Computed values

compound	space group	system	theory	remark	result
AgPbBr3	Pm	-	r2SCAN	-	computed bandgap 2.7 eV
tetragonal YIn$_{4}$N$_{5}$	I$\bar{4}$m2	-	TM	-	average DOS within approximately ±0.2 eV of the Fermi level 0.046 states/eV per atom
Ca10CuAg	I4/mmm	+2.4% biaxial strain in the (110) plane, other dimensions held	HISS	-	computed bandgap 0.0 eV
tetragonal tantalum tetrafluoride (TaF$_{4}$)	I4/mmm	-1% biaxial strain in the (001) plane	vdW-DF3-opt1	-	computed bandgap 0.0 eV
orthorhombic CsAlSeS	Ama2	+0.5% uniaxial strain along [001]	r2SCAN	-	static dielectric constant ε$_{0}$ 7
tetragonal CaHf$_{2}$Pt$_{2}$	I4/mmm	-	PBEsol	without LO-TO splitting	top zone-centre optical mode 189 cm⁻¹
orthorhombic Ga$_{3}$PN$_{2}$	Cmc2$_{1}$	on the lattice of Ga3AsN2	PBEsol	without LO-TO splitting	top zone-centre optical mode 577 cm⁻¹
tetragonal FeNi$_{2}$ZnN	P4/mmm	-	PBEsol	-	lowest optical phonon frequency at Γ (imaginary shown as negative) 144.3 cm⁻¹
trigonal ordered Mg$_{0.25}$Zn$_{0.75}$Se$_{0.5}$Te$_{0.5}$	P3m1	-3.6% biaxial strain in the (0001) plane	r2SCAN+D3(BJ)	-	atomic volume 25 Å³/atom
Co2FeSi	Fm-3m	-1.2% uniaxial strain along [001]	HSE06	-	computed bandgap 0.0 eV
tetragonal Cu$_{2}$VS$_{4}$	P$\bar{4}$2m	-	mBEEF	-	average DOS within approximately ±0.2 eV of the Fermi level 0.802 states/eV per atom
cubic Sc$_{2}$PdAg	Fm$\bar{3}$m	-	PBEsol+DMFT	-	max. long-lived d moment (PM state) 0.016 Bohr magnetons; highest instantaneous on-site magnetic moment of the d electrons 0.740 Bohr magnetons; mass enhancement m*/m 1.004